Computed values

Zr2GaAl2 (Fdd2) by DFT-r2SCAN → electron occupation of the 4d subshell per zirconium atom 3.2, centre of gravity of the occupied Zr 4d states with respect to the Fermi energy -1.56 eV, electron occupation of the 4s subshell per gallium atom 1.0, centre of gravity of the occupied Ga 4s states with respect to the Fermi energy -6.71 eV, electron occupation of the 4p subshell per gallium atom 2.3, centre of gravity of the occupied Ga 4p states with respect to the Fermi energy -3.05 eV
Li5PuO6 (C2/m) by r2SCAN shifted to the HSE06 gap → long-wavelength limit of the optical refractive index n∞ 2.14, electronic dielectric constant 4.59, refractive index n (λ = 589 nm) 2.25, birefringence in the long-wavelength limit 0.014, optical birefringence at 589 nm 0.014, Vd 13
MoB-type tungsten monoboride by DFT-r2SCAN → imaginary part of the interband dielectric function at 3 eV 14, imaginary part of the interband dielectric function at 5 eV 11
Rb3PrSm2Se6 (C2/m) by r2SCAN+rVV10 → dNN(Sm–Se) 2.94 Å, dNN(Pr–Se) 2.99 Å, dNN(Rb–Se) 3.40 Å